We ran MACE-MPA-0 (machine-learned potential) on the (010) face of AlBN2 in Cm, no. 8 (6.7 Å film) and found that its surface energy is 1.70 J/m².
We ran rev-vdW-DF2 on a freestanding sheet of orthorhombic TlI (4 layers) and found that its cleavage energy is 0.33 J/m².
When Hg2Mg5ZnS4Te4 in P1 is calculated with MACE-MPA-0+D3(BJ) (machine-learned potential), the volume is 27.6 Å³ per atom.
We ran HSE06@PBE on the point defect Se_S^× (site 2 of 4) in WMo3S4Se4 in P3m1, no. 156 (36-atom cell) and found that its theoretical widest gap near the Fermi level is 0.980 eV and its theoretical gap between filled and empty levels is 0.980 eV.